Computed values

We ran GGA-PBEsol on TaGdO4 in P2/c and found that its high-frequency dielectric constant is 4.91, its ionic part of the relative permittivity is 12.2, its n is 2.22, its birefringence is 0.123, its sub-gap reflectivity R is 0.143 and its αe is 10.1 Å³ per formula unit. We ran r²SCAN+U on MnAgO2 in C2/m (remark: without LO-TO splitting) and found that its highest-frequency Γ mode without LO–TO splitting is 635 cm^-1. When holes in Al2GeO4 in Ama2 is calculated with r²SCAN+SOC, the highest power factor normalised by the relaxation time at 300 K is 11 ×10¹⁰ W/(m K² s), the highest power factor normalised by the relaxation time at 600 K is 16 ×10¹⁰ W/(m K² s) and the highest power factor normalised by the relaxation time at 900 K is 19 ×10¹⁰ W/(m K² s). We ran r²SCAN on CuSrPS4 in I-4 (remark: signs depend on the cell's orientation) and found that its second harmonic generation (SHG) coefficient d31 is -34.7 pm/V and its second harmonic generation (SHG) coefficient d14 is -13.4 pm/V. We ran r²SCAN on CaBiO(PO4) in P-1 and found that its V/N is 14.0 Å³ per atom. We ran r²SCAN on melilite-type ZnBa2Ge2OS6 and found that its vibrational contribution to the free energy at 50 K is 40 meV per atom, its vibrational contribution to the free energy at 100 K is 36 meV per atom, its vibrational contribution to the free energy at 200 K is 18 meV per atom, its vibrational contribution to the free energy at 298 K is -9 meV per atom, its vibrational contribution to the free energy at 600 K is -134 meV per atom and its vibrational contribution to the free energy at 1000 K is -358 meV per atom. We ran r²SCAN and r²SCAN+rVV10 on ordered HfSe0.5S1.5 in P-3m1 and found that its highest infrared-active longitudinal optical mode frequency is 319 cm^-1. When V2OF7 in Cm is calculated with r²SCAN+U+rVV10 and HSE06, the single-crystal elastic constant C46 is 1.1 GPa.